Simulation summary

Au2Zn8Ga in C2/m
functional: DFT (r2SCAN)
interband imaginary permittivity ε″ at 3 eV: 11
interband imaginary permittivity ε″ at 5 eV: 3.0

BaSr2Zn2Ge2 in R-3m
functional: r2SCAN+rVV10
interband imaginary permittivity ε″ at 3 eV: 6.3
interband imaginary permittivity ε″ at 5 eV: 6.0

Y3TaB7 in Cmcm
functional: DFT (r2SCAN)
interband imaginary permittivity ε″ at 0.5 eV: 46
interband imaginary permittivity ε″ at 0.75 eV: 24
interband imaginary permittivity ε″ at 1 eV: 21
interband imaginary permittivity ε″ at 1.25 eV: 19
interband imaginary permittivity ε″ at 1.5 eV: 14
interband imaginary permittivity ε″ at 2 eV: 12

LaPdGeSi in Cmcm
functional: DFT (r2SCAN)
interband imaginary permittivity ε″ at 0.5 eV: 37
interband imaginary permittivity ε″ at 0.75 eV: 29
interband imaginary permittivity ε″ at 1 eV: 23
interband imaginary permittivity ε″ at 1.25 eV: 18
interband imaginary permittivity ε″ at 1.5 eV: 19
interband imaginary permittivity ε″ at 2 eV: 16

Mo2N in Pmmn
functional: DFT (r2SCAN)
interband imaginary permittivity ε″ at 0.5 eV: 17
interband imaginary permittivity ε″ at 0.75 eV: 28
interband imaginary permittivity ε″ at 1 eV: 27
interband imaginary permittivity ε″ at 1.25 eV: 25
interband imaginary permittivity ε″ at 1.5 eV: 27
interband imaginary permittivity ε″ at 2 eV: 26

WNi6Cu in P4/mmm
functional: DFT (r2SCAN)
interband imaginary permittivity ε″ at 0.5 eV: 50
interband imaginary permittivity ε″ at 0.75 eV: 74
interband imaginary permittivity ε″ at 1 eV: 69
interband imaginary permittivity ε″ at 1.25 eV: 61
interband imaginary permittivity ε″ at 1.5 eV: 60
interband imaginary permittivity ε″ at 2 eV: 34

InTeS in Cmcm
functional: r2SCAN+rVV10
interband imaginary permittivity ε″ at 0.5 eV: 1.5
interband imaginary permittivity ε″ at 0.75 eV: 1.3
interband imaginary permittivity ε″ at 1 eV: 1.8
interband imaginary permittivity ε″ at 1.25 eV: 2.2
interband imaginary permittivity ε″ at 1.5 eV: 2.7
interband imaginary permittivity ε″ at 2 eV: 5.3

ScTiCoRu in P4mm
functional: DFT (r2SCAN)
interband imaginary permittivity ε″ at 0.5 eV: 24
interband imaginary permittivity ε″ at 0.75 eV: 31
interband imaginary permittivity ε″ at 1 eV: 32
interband imaginary permittivity ε″ at 1.25 eV: 26
interband imaginary permittivity ε″ at 1.5 eV: 25
interband imaginary permittivity ε″ at 2 eV: 23